First-principles data

Within r2SCAN meta-GGA, the monoclinic Co2Ge3 (010) surface [#15] is found to have a γ_surf of 1.09 J m⁻².

The (010) surface of FeCo2Si3 [Pnma] was studied in r2SCAN meta-GGA, where its γ_surf equals 2.18 J m⁻².

Within r2SCAN+rVV10, the tetragonal Mg5In4Ga4Se17 (211) surface [#82] (remark: may be polar) is found to have a γ_surf of 0.63 J m⁻².

Within r2SCAN+rVV10, the hexagonal Rb2Na (11-23) surface [#194] is found to have a γ_surf of 0.10 J m⁻².